First-principles data

Formula	Symmetry	Case	Theory	Remark	Substitution energy [eV]
Zr2VPdN	#123	substitutional C impurity at the N site, 1-in-6 replacement	BEEF-vdW	doubtful: it includes the strain energy of another functional's geometry	1.73
MgSn3	I4/mmm	In substituting for Sn (site 2 of 2), 1 in 24	DFT-HSE06	-	-0.24
FeGa3	P42/mnm	Ru substituting for Fe, 1 in 8	SevenNet-0 (machine-learned potential)	-	-0.28
KNa2Cu3P2	#166	substitutional Pd impurity at the Cu site, 1-in-12 replacement	DFT-r2SCAN	-	-0.11